{"compound": "zinc-blende Si₀.₅Ge₀.₅", "space_group": "No. 216", "method": "PW91", "remark": "doubtful: it includes the strain energy of another functional's geometry", "energy relative to the R-3m structure [meV/atom]": 4.43}
{"compound": "intermetallic Ni₃Fe", "space_group": "No. 225", "method": "MACE-MPA-0 (machine-learned potential)", "energy relative to the R-3m structure [meV/atom]": 36.76}
{"compound": "3R-WS2", "space_group": "R3m", "method": "PET-MAD-S 1.6 (machine-learned potential)", "remark": "doubtful: it includes the strain energy of another functional's geometry", "energy relative to the R-3m structure [meV/atom]": -285.8}
{"compound": "AuAg3", "space_group": "P63/mmc", "method": "PET-OMat-S (machine-learned potential)", "energy relative to the R-3m structure [meV/atom]": -27.29}
{"compound": "CaGe2", "space_group": "P-3m1", "method": "DFT (PBE)", "energy relative to the R-3m structure [meV/atom]": 16.74}
{"compound": "Cd2SeTe", "space_group": "P3m1", "method": "PBEsol+D3", "remark": "doubtful: it includes the strain energy of another functional's geometry", "energy relative to the R-3m structure [meV/atom]": -47.16}
{"compound": "h-MgO", "space_group": "P63/mmc", "method": "WC", "remark": "doubtful: it includes the strain energy of another functional's geometry", "energy relative to the R-3m structure [meV/atom]": 4.92}
{"compound": "ordered PbS₀.₅Se₀.₅", "space_group": "No. 166", "system": "started as Cm", "method": "DFT (PBE)", "energy relative to the R-3m structure [meV/atom]": 0.00}
{"compound": "Mg3ZnO4", "space_group": "P4/mmm", "method": "AM05", "remark": "doubtful: it includes the strain energy of another functional's geometry", "energy relative to the R-3m structure [meV/atom]": -2.77}
{"compound": "2H-gallium phosphide", "method": "DFT (PBEsol)", "energy relative to the R-3m structure [meV/atom]": -119.7}
{"compound": "norsethite BaMgC₂O₆", "space_group": "No. 166", "system": "started as R32", "method": "MACE-MPA-0 (machine-learned potential)", "energy relative to the R-3m structure [meV/atom]": 0.00}
{"compound": "diamond (carbon)", "method": "DFT-LDA", "remark": "doubtful: it includes the strain energy of another functional's geometry", "energy relative to the R-3m structure [meV/atom]": -10.17}
{"compound": "TiS", "space_group": "P63/mmc", "method": "r2SCAN meta-GGA", "remark": "doubtful: it includes the strain energy of another functional's geometry", "energy relative to the R-3m structure [meV/atom]": -75.01}
{"compound": "ordered Ti₀.₅Zr₀.₅O₂", "space_group": "No. 65", "method": "DFT (PBEsol)", "energy relative to the R-3m structure [meV/atom]": -89.57}
{"compound": "ordered Sn₀.₅Ge₀.₅", "space_group": "No. 194", "method": "r2SCAN+rVV10", "remark": "doubtful: it includes the strain energy of another functional's geometry", "energy relative to the R-3m structure [meV/atom]": 122.8}
{"compound": "HfNbO₄ (hafnium niobium oxide)", "space_group": "No. 14", "method": "AM05", "remark": "doubtful: it includes the strain energy of another functional's geometry", "energy relative to the R-3m structure [meV/atom]": -65.87}
{"compound": "1T-ferrous chloride", "space_group": "No. 164", "system": "started as octahedral (1T)", "method": "r2SCAN+rVV10", "remark": "doubtful: it includes the strain energy of another functional's geometry", "energy relative to the R-3m structure [meV/atom]": -0.08}
{"compound": "tetragonal lanthanum oxyfluoride", "method": "DFT (PBEsol)", "energy relative to the R-3m structure [meV/atom]": -2.14}
{"compound": "In2Te3", "space_group": "C2/m", "method": "r2SCAN+D3(BJ)-ATM", "remark": "doubtful: it includes the strain energy of another functional's geometry", "energy relative to the R-3m structure [meV/atom]": 59.58}
{"compound": "ordered Sc₀.₅Ga₀.₅N", "space_group": "No. 141", "method": "DFT (PBEsol)", "energy relative to the R-3m structure [meV/atom]": 19.48}
{"compound": "silicon carbide", "space_group": "No. 194", "method": "GFN1-xTB (tight binding)", "energy relative to the R-3m structure [meV/atom]": 258.7}
{"compound": "sodium bismuth sulfide", "space_group": "No. 123", "method": "LDA (VWN)", "remark": "doubtful: it includes the strain energy of another functional's geometry", "energy relative to the R-3m structure [meV/atom]": 74.87}
{"compound": "HfZrO4", "space_group": "Cmmm", "method": "MACE-MPA-0 (machine-learned potential)", "energy relative to the R-3m structure [meV/atom]": -38.92}